GaN(0001) with 75 % Cl coverage relative to top-layer Ga, etch step *GaCl2 + *N + HF(g) + HF(g) → *GaCl2-F + *N-H + HF(g), where F is shared with Ga and Ga (HF splitting its H-F bond over GaCl2 and N, with a second HF as the proton's relay), cell area 1.05 nm² by rev-vdW-DF2//r2SCAN+rVV10 (remark: not checked against measurements; the polar slab has an unscreened field) => co-adsorption energy of both molecules before reaction (negative if bound) -0.72 eV
amorphous Si2N2O with 1.7 NH2, 3.4 OH and 3.4 NH per nm², etch step (*NH)2(*O)SiF + HF(g) + H2O(g) → (*NH)(*O)SiF2 + *NH2 + H2O(g) (HF breaking the Si-N back bond, with H2O as the proton's relay), at the Si that starts bonded to F at 1.59, O at 1.64, N at 1.69 and N at 1.71 Å, whose 1.71 Å bond breaks, 1.18 nm² cell by r2SCAN+rVV10 (remark: not checked against measurements; a proton is already shared or passed in the adsorbed state; one patch of a glass that a learned potential made; one site of one small amorphous model; the surface is metastable, as it has a lower form) => co-adsorption energy of the two reactant molecules (negative if bound) -1.68 eV
H/Ge(111) at a coverage of one H on every top-layer Ge atom, etch step (*Ge)GeF3 + HF(g) + NH3(g) → *GeH + GeF4(g) + NH3(g) (HF breaking the last Ge-Ge back bond, with NH3 as the proton's relay; once the site has reacted with 2 HF), in-plane cell area of 1.25 nm² by HSE06-D3(BJ)//r2SCAN+rVV10 (remark: not checked against measurements) => co-adsorption energy of the two reactant molecules (negative if bound) -1.05 eV
α-cristobalite SiO$_{2}$(101) with a surface Cl concentration of 4.9 × 10¹⁴ atoms/cm², etch step (*O)SiCl3 + HCl(g) + H2O(g) → *OH + H2O(g) + SiCl4(g) (HCl breaking the last Si-O back bond, with H2O as the proton's relay; once the site has reacted with 2 HCl), in-plane cell area of 1.63 nm² by HSE06-D3(BJ)//r2SCAN+rVV10 with a CCSD(T) cluster correction (remark: not checked against measurements) => co-adsorption energy of the two reactant molecules (negative if bound) -0.55 eV, relative energy of the separated products (separated reactants = 0) 0.55 eV, ΔE (separated reactants → adsorbed products) -0.52 eV, E$_{des}$ (both gaseous products together) 1.07 eV
(10-10) surface of β-Si$_{3}$N$_{4}$ terminated by NH$_{2}$ (4.5 nm⁻²) and NH (4.5 nm⁻²), etch step (*N)2Si(OH)2 + H2O(g) + H2O(g) → (*N)Si(OH)3 + *NH + H2O(g) (H2O breaking the Si-N back bond, with a second H2O as the proton's relay; once the site has reacted with 1 H2O), in-plane cell area of 1.32 nm² by HSE06-D3(BJ)//r2SCAN+rVV10 with a ωB97M-V cluster correction (remark: not checked against measurements) => co-adsorption energy of the two reactant molecules (negative if bound) -1.35 eV, relative energy of the separated products (separated reactants = 0) -0.26 eV, ΔE (separated reactants → adsorbed products) -0.72 eV
amorphous Ta$_{2}$O$_{5}$ with a surface OH density of 4.7 nm⁻², etch step *Ta + *OH + HCl(g) + H2O(g) → *Ta-Cl + H2O(g) + H2O(g) (HCl turning OH into H2O, with H2O as the proton's relay), site Ta initially bonded to O at 1.90, 1.90, 1.90, 2.04, 2.09 and 2.10 Å, 1.27 nm² cell by RPBE//r2SCAN+rVV10 (remark: not checked against measurements; one patch of a glass that a learned potential made; the surface is metastable, as it has a lower form) => co-adsorption energy of the two reactant molecules (negative if bound) -0.40 eV, relative energy of the separated products (separated reactants = 0) 0.81 eV, reaction energy E$_{rxn}$ (separated reactants to separated products, best of the sites sampled) -0.40 eV, ΔE (separated reactants → adsorbed products) -0.05 eV
fluorinated anatase TiO2(001), with 4.7 terminal F per nm², etch step *TiF + *O + HF(g) + HF(g) → *TiF-F + *O-H + HF(g) (HF splitting its H-F bond over TiF and O, with a second HF as the proton's relay), 1.28 nm² cell by ωB97M-V//r2SCAN+rVV10 (remark: not checked against measurements) => co-adsorption energy of both molecules before reaction (negative if bound) -1.20 eV, ΔE$_{r}$ from isolated reactants to desorbed products -1.00 eV, ΔE$_{rxn}$ (separated reactants → adsorbed products, before desorption) -1.34 eV, E$_{des}$ of the gaseous product 0.34 eV
hydroxylated monoclinic HfO2(001), with 7.6 bridging OH per nm², etch step *Hf + *OH + HF(g) + HF(g) → *Hf-F + HF(g) + H2O(g) (HF turning OH into H2O, with a second HF as the proton's relay), 1.06 nm² cell by rev-vdW-DF2//r2SCAN+rVV10 (remark: not checked against measurements) => co-adsorption energy of both molecules before reaction (negative if bound) -1.21 eV, ΔE$_{r}$ from isolated reactants to desorbed products 0.11 eV, reaction energy ΔE = E(separated products) − E(separated reactants), best site found -0.43 eV, ΔE$_{rxn}$ (separated reactants → adsorbed products, before desorption) -1.63 eV
fluorinated (110) surface of rutile GeO$_{2}$, with terminal and bridging F at 5.6 and 5.6 nm⁻² respectively, etch step *GeF2 + *O + HF(g) + H2O(g) → *GeF2-F + *O-H + H2O(g) (HF splitting its H-F bond over GeF2 and O, with H2O as the proton's relay), one Ge whose initial neighbour distances are O 1.84, O 1.84, O 1.86, O 1.86, F 1.92, F 1.92 Å, in a 1.07 nm² cell by rev-vdW-DF2//r2SCAN+rVV10 (remark: not checked against measurements; sensitive to the slab's thickness) => co-adsorption energy of the two reactant molecules (negative if bound) -0.81 eV
fluorinated wurtzite ZnO (0001) surface carrying 5.6 bridging F atoms per nm², etch step *ZnF2 + *O + HF(g) + HF(g) → *ZnF2-F + *O-H + HF(g), where F is shared with Zn and Zn (HF splitting its H-F bond over ZnF2 and O, with a second HF as the proton's relay), in-plane cell area of 1.08 nm² by r2SCAN+rVV10 (remark: not checked against measurements; the polar slab has an unscreened field) => co-adsorption energy of the two reactant molecules (negative if bound) -1.98 eV, reaction energy E$_{rxn}$ (separated reactants to separated products, best of the sites sampled) -1.02 eV
alpha-Al$_{2}$O$_{3}$(0001) bearing 5.1 terminal OH/nm² and 5.1 bridging OH/nm², etch step *Al + *OH + HCl(g) + H2O(g) → *Al-Cl + H2O(g) + H2O(g) (HCl turning OH into H2O, with H2O as the proton's relay), in-plane cell area of 1.37 nm² by HSE06-D3(BJ)//r2SCAN+rVV10 (remark: not checked against measurements) => co-adsorption energy of the two reactant molecules (negative if bound) -1.25 eV, relative energy of the separated products (separated reactants = 0) -0.33 eV, reaction energy E$_{rxn}$ (separated reactants to separated products, best of the sites sampled) -0.42 eV, ΔE (separated reactants → adsorbed products) -1.97 eV, E$_{des}$ (both gaseous products together) 1.64 eV
(110) surface of GaAs capped with one OH on each top-layer Ga and one H on each top-layer As, etch step *Ga + *OH + HCl(g) + H2O(g) → *Ga-Cl + H2O(g) + H2O(g) (HCl turning OH into H2O, with H2O as the proton's relay), cell area 1.35 nm² by HSE06-D3(BJ)//r2SCAN+rVV10 (remark: not checked against measurements; the surface is metastable, as it has a lower form) => co-adsorption energy of both molecules before reaction (negative if bound) -1.11 eV, ΔE$_{r}$ from isolated reactants to desorbed products -0.36 eV, reaction energy ΔE = E(separated products) − E(separated reactants), best site found -0.91 eV, ΔE$_{rxn}$ (separated reactants → adsorbed products, before desorption) -1.70 eV